Simulation summary

With DFT-r2SCAN, we obtain for the (001) surface plane of triclinic B26Be2HfMg3 (space group No. 2) (remark: the crystal distorts in a learned potential) a semilocal ionisation energy of 4.19 eV and a semilocal electron affinity of 3.35 eV.
With r²SCAN+rVV10, we obtain for the (100) surface plane of triclinic F8NiSn (space group No. 2) a semilocal ionisation energy of 10.24 eV and a semilocal electron affinity of 9.37 eV.
Calculations on the (0001) surface plane of rhombohedral FHf2MgN3 (space group No. 166) with r²SCAN+rVV10 yield a semilocal ionisation energy of 4.48 eV and a semilocal electron affinity of 2.87 eV.
With r²SCAN+rVV10, we obtain for the (100) surface plane of monoclinic AsBO6Si (space group No. 4) (against: CdTe) a semilocal ionisation energy of 10.14 eV and a semilocal electron affinity of 4.76 eV.
Calculations on the (110) surface plane of orthorhombic Li6O4Zn (space group No. 63) (against: InP) with DFT-r2SCAN (remark: from the mean of two faces 0.7 eV apart) yield a semilocal ionisation energy of 4.42 eV and a semilocal electron affinity of 0.54 eV.
Calculations on the (01-1) surface plane of triclinic Al5Ba2LiMg2N8 (space group No. 2) (atoms: as cut) with DFT-r2SCAN yield a semilocal ionisation energy of 2.32 eV and a semilocal electron affinity of -0.60 eV.
Calculations on the (210) surface of La2HfO5 (space group Pnma) with DFT-r2SCAN yield a semilocal ionisation energy of 6.14 eV and a semilocal electron affinity of 1.55 eV.
Calculations on the (111) surface plane of monoclinic HgMoO4 (space group No. 15) with r²SCAN+rVV10 yield a semilocal ionisation energy of 7.57 eV and a semilocal electron affinity of 5.06 eV.
With r²SCAN+rVV10, we obtain for the (111) surface plane of triclinic GeLiSSe (space group No. 2) (against: water) a semilocal ionisation energy of 5.21 eV and a semilocal electron affinity of 3.37 eV.
With r²SCAN+rVV10, we obtain for the (0001) surface plane of rhombohedral Nb2O11S2 (space group No. 155) a semilocal ionisation energy of 9.68 eV and a semilocal electron affinity of 6.95 eV.
Calculations on the (11-2) surface plane of monoclinic AsBiO5 (space group No. 15) with r²SCAN+rVV10 yield a semilocal ionisation energy of 7.72 eV and a semilocal electron affinity of 6.26 eV.
With DFT-r2SCAN, we obtain for the (010) surface of SrPtO3 (space group Pbca) a semilocal ionisation energy of 4.05 eV and a semilocal electron affinity of 1.75 eV.
Calculations on the (0001) surface plane of trigonal Br2CLa2 (space group No. 164) (against: TiO2) with r²SCAN+rVV10 yield a semilocal ionisation energy of 5.57 eV and a semilocal electron affinity of 4.98 eV.
With r²SCAN+rVV10, we obtain for the (102) surface plane of tetragonal F3Pb (space group No. 84) a semilocal ionisation energy of 8.52 eV and a semilocal electron affinity of 5.84 eV.
With r²SCAN+rVV10, we obtain for the (100) surface plane of tetragonal CsLiS4W (space group No. 82) (against: water) a semilocal ionisation energy of 6.40 eV and a semilocal electron affinity of 4.20 eV.
Calculations on the (01-12) surface of MgSnF6 (space group R-3) (against: CdTe) with r²SCAN+rVV10 yield a semilocal ionisation energy of 11.39 eV and a semilocal electron affinity of 5.40 eV.
With r²SCAN+rVV10, we obtain for the (131) surface of Na7AsS2 (space group Cmcm) a semilocal ionisation energy of 2.78 eV and a semilocal electron affinity of 1.19 eV.
With r²SCAN+rVV10, we obtain for the (001) surface plane of tetragonal OPb (space group No. 130) a semilocal ionisation energy of 4.28 eV and a semilocal electron affinity of 2.19 eV.
With r²SCAN+rVV10, we obtain for the (001) surface plane of triclinic S30W7 (space group No. 1) (against: water) a semilocal ionisation energy of 5.79 eV and a semilocal electron affinity of 3.77 eV.
Calculations on the (100) surface plane of monoclinic C12GeSi11 (space group No. 6) (against: water) with r²SCAN+rVV10 yield a semilocal ionisation energy of 5.66 eV and a semilocal electron affinity of 3.12 eV.
Calculations on the (001) surface plane of monoclinic AsBr3Rb4 (space group No. 4) with r²SCAN+rVV10 (remark: from the mean of two faces 0.6 eV apart; about 0.4 eV more on a face of like energy) yield a semilocal ionisation energy of 2.28 eV and a semilocal electron affinity of 1.34 eV.
Calculations on the (0001) surface of HgSb2O6 (space group P-31m) with r²SCAN+rVV10 yield a semilocal ionisation energy of 7.50 eV and a semilocal electron affinity of 6.34 eV.
With r²SCAN+rVV10, we obtain for the (010) surface plane of monoclinic Ac2GaN3 (space group No. 15) a semilocal ionisation energy of 2.27 eV and a semilocal electron affinity of 0.18 eV.
Calculations on the (100) surface plane of zircon-type AsHoO4 with r²SCAN+rVV10 (remark: 4f levels left out) yield a semilocal ionisation energy of 8.29 eV and a semilocal electron affinity of 3.47 eV.
With r²SCAN+rVV10, we obtain for the (001) surface plane of tetragonal I3LiY2 (space group No. 139) (against: water) a semilocal ionisation energy of 3.98 eV and a semilocal electron affinity of 3.27 eV.
With DFT-r2SCAN, we obtain for the (010) surface plane of monoclinic AlGaGd2O6 (space group No. 14) (against: GaN) a semilocal ionisation energy of 6.96 eV and a semilocal electron affinity of 1.97 eV.
With r²SCAN+rVV10, we obtain for the (010) surface plane of orthorhombic HfO6Pb2 (space group No. 60) (against: Si) a semilocal ionisation energy of 7.52 eV and a semilocal electron affinity of 6.29 eV.